When AlCu$_{6}$Ge in P4/mmm, #123 is calculated with PET-OMAD-S (machine-learned potential), the energy of mixing from Cu3Ge and Cu3Al in the Pm-3m structure is -0.830 meV/atom.
We ran r2SCAN+SOC on a neutral Cu-on-Y antisite in CuPt$_{3}$Y$_{2}$Ge$_{4}$ in P$\bar{4}$m2, #115 (30-atom cell, chemical potentials of the pure elements) (remark: doubtful: it includes the strain energy of another functional's geometry) and found that its formation energy is 4.53 eV.
We ran optB88-vdW on Sc incorporated on the Zr sublattice (site 1 of 2) in TiZr$_{2}$HfSe$_{8}$ in P3m1, #156 (site fraction 1/8) (remark: doubtful: it includes the strain energy of another functional's geometry) and found that its substitution energy is -0.02 eV.
We ran HSE06+D3(BJ) on a neutral Se vacancy (site 1 of 4) in Hf3ZrS2Se6 in Cm (36-atom cell) and found that its calculated widest gap near the Fermi level is 1.445 eV and its calculated gap between filled and empty levels is 0.000 eV.
When Ge incorporated on the O sublattice (2-fold site) in palmierite-type Nb$_{2}$Ba$_{3}$O$_{8}$ (site fraction 1/32) is calculated with r2SCAN meta-GGA, the net spin moment of the cell is 2 μB and the largest spin moment on one atom is 0.624 μB.
When a neutral C-site vacancy in Nb$_{2}$Ti$_{3}$CN$_{4}$ in I4mm, #107 (50-atom cell, chemical potentials of the pure elements) is calculated with PET-OMat-S (machine-learned potential), the formation energy is 0.02 eV.
When Al$_{12}$NiCo$_{3}$Ta$_{8}$ in R$\bar{3}$m, #166 is calculated with MACE-MPA-0 (machine-learned potential), the bulk modulus is 182 GPa.
When a nitrogen substitutional on oxygen (site 1 of 3) in monoclinic rubidium molybdate (1-in-16 replacement) is calculated with HSE06@PBE, the calculated widest gap near the Fermi level is 2.909 eV, the calculated gap between filled and empty levels is 2.091 eV, the net spin moment of the cell is 1 μB and the largest spin moment on one atom is 0.265 μB.